Computed values

* Cu1 Hg1 O5 Pu1 (C2/c): DFT-r2SCAN volume 15.1 Å³ per atom